Calculated properties

SnTiS4 in No. 74, (1 1 0)-oriented surface, 10.2 Å thick layer | MACE-MPA-0+D3(BJ) (machine-learned potential) | E_surf: 0.59 J/m^2
In2Cu2STe2Se in No. 1 | PET-MAD-S 1.6 (machine-learned potential) | formation energy: -0.47 eV per atom
Cs2PtC2 in P-3m1 | GLLB-SC | calculated lowest direct bandgap: 2.732 eV
InZnScO4 in No. 160 | DFT-PBE | hole effective mass (harmonic mean over directions): 2.049 m₀ | Voigt–Reuss–Hill shear modulus: 51.84 GPa | aggregate Young's modulus Y (VRH): 138.6 GPa | elastic tensor component C11: 230.4 GPa | elastic tensor component C12: 139.4 GPa
InSbNi2O6 in R3, neutral Sb-on-Ni antisite (site 2 of 2), 40-atom cell | TPSS (remark: not the ground state; doubtful: the moment doesn't fit the electron count, so bands are partly filled on this k-mesh) | calculated maximum bandgap in the neighbourhood of the Fermi energy: 0.696 eV | calculated occupied-unoccupied gap: 0.000 eV
Ge2SnSiO8 in No. 1 | DFT-PBEsol | density: 3.388 g/cm³ | average nearest-neighbor distance ⟨dNN⟩: 1.717 Å | unit-cell edge length a: 5.174 Å | cell parameter along the b axis: 5.216 Å | c-axis lattice parameter: 8.758 Å | average distance between Si and its 4 nearest neighbours: 1.634 Å
InGaTe2 in P-6m2, Cd substituting for In, 1 in 8 | DFT (LDA) | calculated occupied-unoccupied gap: 0.000 eV
RbTl5Cl5Br in No. 47, neutral chlorine vacancy (V_{Cl}) (site 1 of 3), 24-site supercell, all Δμ = 0 relative to the elemental phases | DFT (LDA) (remark: doubtful) | formation enthalpy: 3.36 eV